PBEsol ΔSCF on HSE06 geometries predicts that a Hf atom (bonded to 6 O at 1.95 to 2.34 Å; 2.5 Å from the defect's centre; 0.6 Å into the amorphous HfO2 from the SiO2/HfO2 interface nearest the channel's upper face) at an O vacancy (charge +2; 1.6 Å into the amorphous HfO2 from the SiO2/HfO2 interface nearest the channel's upper face) in a stack of HfO2/SiO2 on Si(001) (remark: atoms' shifts narrowly missed their lab check; one small model of the interface; includes a wider rearrangement of the stack; atoms move off their sites; the defect has rebonded away from its first site; a final state kept from drawing electrons into an empty level; the frozen core made Hf's shifts 21% too large in test molecules) has a core-level Hf 4f binding-energy shift (relative to the mean line inside the amorphous HfO2 without the defect) of 0.09 eV, an initial-state part of the Hf 4f shift (relative to the mean line inside the amorphous HfO2 without the defect) of -0.12 eV and a final-state (screening) part of the Hf 4f shift (relative to the mean line inside the amorphous HfO2 without the defect) of 0.21 eV.
HSE06 ΔSCF predicts that a Hf atom (bonded to 6 O at 2.05 to 2.39 Å; 2.0 Å from the defect's centre; 6.3 Å into the monoclinic HfO2 from the other interface) at an O vacancy (charge 0; 5.9 Å into the monoclinic HfO2 from the interface) in a stack of monoclinic HfO2(001) on amorphous SiO2 (remark: atoms' shifts narrowly missed their lab check; one small model of the interface; the frozen core made Hf's shifts 21% too large in test molecules) has a core-level Hf 4f binding-energy shift (relative to the same atom without the defect) of -0.51 eV.
PBEsol ΔSCF on r2SCAN geometries gives a hafnium substitutional on zirconium complexed with a gallium substitutional on zirconium in monoclinic ZrO2 (P2_1/c, no. 14) (charge -1, atom: Hf with 7 O at 2.04 to 2.25 Å, part of the defect) (remark: such values missed their lab check, which had only other elements; the frozen core may make Hf's shifts 10 to 20% too large) a core-level Hf 4f binding-energy shift (relative to Hf on Zr's site at charge 0) of -0.25 eV.